Calculated properties

We ran r2SCAN on AlS<sub>5</sub>ScSr<sub>2</sub> (Cmc2<sub>1</sub>, no. 36) (absolute temperature 600 K) and found that its v<sub>median</sub> of heat carriers along the axis of largest κ is 1.6 km/s and its median heat-carrier lifetime in the most thermally conductive direction is 2.0 ps. When AsMnO<sub>6</sub>Pd (C2/c, no. 15) (absolute temperature 600 K) is calculated with r2SCAN+U, the v<sub>median</sub> of heat carriers along the axis of largest κ is 3.2 km/s and the median heat-carrier lifetime in the most thermally conductive direction is 3.8 ps. We ran r2SCAN+U on C<sub>2</sub>O<sub>6</sub>V (P2<sub>1</sub>/c, no. 14) (absolute temperature 300 K) and found that its v<sub>median</sub> of heat carriers along the axis of largest κ is 2.9 km/s and its median heat-carrier lifetime in the most thermally conductive direction is 3.2 ps. When BaCoO<sub>7</sub>P<sub>2</sub> (P-1, no. 2) (absolute temperature 600 K) is calculated with r2SCAN+U, the median speed of heat-carrying phonons along the lowest-κ direction is 1.6 km/s and the median lifetime of phonons carrying heat along the worst-conducting direction is 3.5 ps. When AgBa<sub>2</sub>O<sub>6</sub>Sb (I4/m, no. 87) (absolute temperature 300 K) is calculated with r2SCAN, the median speed of heat-carrying phonons along the lowest-κ direction is 1.6 km/s and the median lifetime of phonons carrying heat along the worst-conducting direction is 3.9 ps. We ran r2SCAN on O<sub>2</sub>Pr<sub>2</sub>Te (I4/mmm, no. 139) (absolute temperature 300 K) and found that its v<sub>median</sub> of heat carriers along the axis of largest κ is 1.8 km/s and its median heat-carrier lifetime in the most thermally conductive direction is 8.2 ps. When Br<sub>3</sub>Sm (Cmcm, no. 63) (absolute temperature 600 K) is calculated with r2SCAN+rVV10, the v<sub>median</sub> of heat carriers along the axis of largest κ is 1.6 km/s and the median heat-carrier lifetime in the most thermally conductive direction is 4.0 ps. We ran r2SCAN+rVV10 on CuO<sub>8</sub>Pt<sub>3</sub> (R-3m, no. 166) (absolute temperature 600 K) and found that its median speed of heat-carrying phonons along the lowest-κ direction is 1.2 km/s and its median lifetime of phonons carrying heat along the worst-conducting direction is 28 ps.